Computed values

| Formula | Symmetry | Theory | Result |
|---|---|---|---|
| Ti4Ni2Pt3 | C2/m | DFT-r2SCAN | mean Bader basin volume (Ti) 9.7 Å³; mean Bader basin volume (Ni) 13.9 Å³; mean Bader basin volume (Pt) 21.1 Å³ |
| monoclinic AlSnBrCl4 | #12 | r²SCAN+rVV10 | mean Bader basin volume (Al) 4.6 Å³; mean Bader basin volume (Sn) 24.4 Å³; mean Bader basin volume (Br) 38.8 Å³; mean Bader basin volume (Cl) 35.5 Å³ |
| orthorhombic Zr6Bi2Te | #38 | DFT-r2SCAN | mean Bader basin volume (Zr) 19.5 Å³; mean Bader basin volume (Bi) 32.6 Å³; mean Bader basin volume (Te) 29.3 Å³ |
| rhombohedral Co(OH)F | #160 | r²SCAN+U+rVV10 | mean Bader basin volume (Co) 9.7 Å³; mean Bader basin volume (O) 14.6 Å³; mean Bader basin volume (H) 1.8 Å³; mean Bader basin volume (F) 14.5 Å³ |